hybrid DFT (HSE06) predicts that P on O's site in monoclinic HfO2 [P21/c] (on the O site with 4 Hf neighbours at a mean 2.20 Å, net spin 0 μB at charge +3 and 1 μB at charge +2, in a metastable form at charge +2) (remark: it has rearranged away from the named sites; one charge is never the lowest (negative U); the carrier changes its orbital on the way; such barriers missed their lab check, and real ones can be far lower) has a Marcus electron-capture barrier, q = +3 of 0.00 eV.

DD-r²SCAN gives a Bi_Si center in c-Si (net spin 0 μB at charge +1 and 1 μB at charge 0) (remark: depends on the cell's size; such barriers missed their lab check, and real ones can be far lower) a Marcus electron-capture barrier, q = +1 of 0.09 eV.